Computed values

InGaZnO₄ (amorphous, low density, 5.53 g/cm³), O atom (bonded to 1 In, 1 Ga and 2 Zn; 3.33 Å from the defect) at interstitial H (charge -1; as H on metal; nearest metals Zn at 1.6 Å, Zn at 1.7 Å, In at 3.2 Å, In at 3.4 Å and Zn at 3.4 Å); r2SCAN (remark: not checked against measurements; a learned potential made the glass; usually not the lowest form at this charge; without the cell's charged background, about 0.2 eV higher per unit of positive charge; with the core hole its sign may differ); O 1s binding energy shift in the initial-state approximation, relative to the O mean in the pristine film 0.17 eV; change in the atom's initial-state O 1s binding energy on introducing the defect -0.33 eV